Computed values

NiPTe in Pmn2_1, No. 31
functional: DFT (r2SCAN)
reflectance (450 nm): 55 %
reflectance (550 nm): 54 %
reflectance (633 nm): 56 %
reflectance (650 nm): 55 %

Hf2TiZn3 in P4/mmm, No. 123
functional: DFT (r2SCAN)
colour CIELAB (L*): 79
colour CIELAB (a*): 1
colour CIELAB (b*): 2
colour CIELAB (C*): 2

AgMg8Pt2 in C2/m, No. 12
functional: DFT (r2SCAN)
permittivity at 633 nm (ε1): -21
permittivity at 633 nm (ε2): 15

AgAu2Sr3 in Cmmm, No. 65
functional: DFT (r2SCAN)
plasma frequency: 5.46 eV
rms Fermi velocity: 6.69 ×10⁵ m/s
resistivity times mean free path: 11.7 ×10⁻¹⁶ Ω m²
lowest plasma frequency: 5.32 eV
highest plasma frequency: 5.70 eV
resistivity times mean free path along best axis: 11.1 ×10⁻¹⁶ Ω m²

BeGeNa2Te4 in I-4, No. 82
functional: r2SCAN+rVV10
distance to the next valence band: 0.59 eV

RuSc2Si2 in C2/m, No. 12
functional: DFT (r2SCAN)
interband ε2 (0.5 eV): 34
interband ε2 (0.75 eV): 40
interband ε2 (1 eV): 31
interband ε2 (1.25 eV): 25
interband ε2 (1.5 eV): 20
interband ε2 (2 eV): 17

Ga2MgRh2Sc in P-3m1, No. 164
functional: DFT (r2SCAN)
reflectance (450 nm): 52 %
reflectance (550 nm): 54 %
reflectance (633 nm): 56 %
reflectance (650 nm): 56 %

Ga2PdPtSr in P4/nmm, No. 129
functional: DFT (r2SCAN)
mean Bader charge (Sr): 1.42 e
mean Bader charge (Pd): -1.05 e
mean Bader charge (Pt): -1.00 e
mean Bader charge (Ga): 0.31 e

C10H10Cl6N2O2U in P-1, No. 2
functional: r2SCAN+rVV10
electron density of states mass: 28 m_e
effective density of conduction states at 300 K: 3.8e+21 per cm³
distance to the next conduction band: 0.15 eV
hole mass: 8.9 m_e
hole density of states mass: 8.8 m_e
effective density of valence states at 300 K: 6.6e+20 per cm³

NaGaW2O8 in P2/c
functional: DFT (r2SCAN)
nearest neighbours (W–O): 1.72 Å
nearest neighbours (Ga–O): 1.91 Å
nearest neighbours (Na–O): 2.33 Å

HfZr3Cu2 in P4mm
functional: DFT (r2SCAN)
colour CIELAB (L*): 79
colour CIELAB (a*): 1
colour CIELAB (b*): -7
colour CIELAB (C*): 7

ordered TiGe0.5Si0.5 in P2_1/m, No. 11
functional: DFT (r2SCAN)
formation energy: -0.71 eV per atom

Gd6O12Se in R-3, No. 148
functional: DFT (r2SCAN)
formation energy: -3.13 eV per atom

Al8La7O24Y in Pm-3m, No. 221
functional: DFT (r2SCAN)
energy above hull: 20 meV/atom
cohesive energy: 6.81 eV/atom
density: 6.41 g/cm³

In8Zn in I4/mmm, No. 139
functional: DFT (r2SCAN)
nearest neighbours (Zn–In): 3.04 Å
nearest neighbours (In–In): 3.24 Å

Au2BaO8Sr4 in I4/mmm, No. 139
functional: DFT (r2SCAN)
bulk over shear modulus: 2.59
longitudinal sound speed: 4.59 km/s
transverse sound speed: 2.32 km/s
mean sound speed: 2.60 km/s
Debye temperature: 309 K
minimum lattice thermal conductivity: 0.82 W/(m K)

Ga12PtTb4 in Im-3m, No. 229
functional: DFT (r2SCAN)
reflectance (450 nm): 62 %
reflectance (550 nm): 60 %
reflectance (633 nm): 61 %
reflectance (650 nm): 61 %

Hf5Ru4Zn in P4/mmm, No. 123
functional: DFT (r2SCAN)
states at the Fermi level: 0.15 per eV per atom

LiO12P3Th2 in Cc, No. 9
functional: DFT (r2SCAN)
energy above hull: 0.0 meV/atom
cohesive energy: 6.31 eV/atom
density: 5.29 g/cm³
formation energy with spin-orbit coupling: -3.108 eV/atom
measured: density = 5.294 g/cm³ (monoclinic, X-ray diffraction)

Bi2Ca4O9 in P-3c1, No. 165
functional: r2SCAN shifted to the HSE06 gap
onset of direct absorption at 1 per μm: 3.26 eV
calculated onset above band gap: 0.12 eV
onset of direct absorption at 10 per μm: 3.67 eV
direct absorption at 589 nm: 0.00 per μm
efficiency of an ideal solar cell 0.5 μm thick by direct absorption: 2.3 %

Ba3MoO9Ta2 in P-3m1, No. 164
functional: r2SCAN+U
plasma frequency: 2.60 eV
rms Fermi velocity: 5.37 ×10⁵ m/s
resistivity times mean free path: 40.3 ×10⁻¹⁶ Ω m²
lowest plasma frequency: 2.42 eV
highest plasma frequency: 2.69 eV
resistivity times mean free path along best axis: 38.6 ×10⁻¹⁶ Ω m²

F12Rb4TlZn3 in Im-3m, No. 229
functional: DFT (r2SCAN)
magnetic moment: 0.00 μB per atom

CrTe2Y6 in P-62m, No. 189
functional: r2SCAN+rVV10
formation energy: -0.67 eV per atom

calcium tartrate (CaH4C4O6) in C222_1, No. 20
functional: DFT (r2SCAN)
electron mass (along a): 2.6 m_e
electron mass (along b): 3.9 m_e
electron mass (along c): 7.3 m_e

magnesium metasilicate (MgSiO3) in Pbcn, No. 60
functional: hybrid DFT (HSE06)
calculated least direct gap: 6.63 eV
calculated band gap with spin-orbit coupling: 6.63 eV
measured: MgSiO3 (enstatite, Pbca): band gap = 8.8 eV (300 K, normal-incidence specular reflectance)

Fe3MoSc2 in P6_3/mmc, No. 194
functional: DFT (r2SCAN)
field gradient Vzz (Sc): 0.32 ×10²¹ V/m²
field gradient's asymmetry (Sc): 0.00
quadrupole coupling size (Sc): 1.69 MHz
highest NQR line (Sc): 0.362 MHz
field gradient Vzz (Mo): -9.24 ×10²¹ V/m²
field gradient's asymmetry (Mo): 0.00

Na2RbTe2 in P2_1/m, No. 11
functional: r2SCAN+rVV10
states at the Fermi level per eV per atom of its element (Te 5s): 0.011
states at the Fermi level per eV per atom of its element (Te 5p): 0.11

Al4Ba2Ga3Zn in P-4m2, No. 115
functional: DFT (r2SCAN)
formation energy: -0.39 eV per atom

CuPPtS2 in Cmc2_1, No. 36
functional: DFT (r2SCAN)
r2SCAN gap without the coupling: 0.13 eV

CFLa2 in R-3m, No. 166
functional: DFT (r2SCAN)
plasma frequency: 4.20 eV
rms Fermi velocity: 5.98 ×10⁵ m/s
resistivity times mean free path: 17.3 ×10⁻¹⁶ Ω m²
lowest plasma frequency: 3.80 eV
highest plasma frequency: 4.39 eV
resistivity times mean free path along best axis: 16.2 ×10⁻¹⁶ Ω m²

La2Cu(SeO3)4 in P21/c
functional: DFT (r2SCAN)
elastic constant (C44): 29.8 GPa
elastic constant (C55): 20.4 GPa
elastic constant (C66): 16.4 GPa
elastic constant (C15): -12.6 GPa
elastic constant (C25): -5.9 GPa
elastic constant (C35): -1.5 GPa

Mg2Al4Si5O18 in Cccm
functional: DFT (r2SCAN)
distance to the next valence band: 0.01 eV